Q: What does SevenNet-l3i5 (machine-learned potential) give for the (1 0 0) face of high-temperature BaGeO₃ (9.1 Å film)?
A: The surface energy is 0.6 J/m2.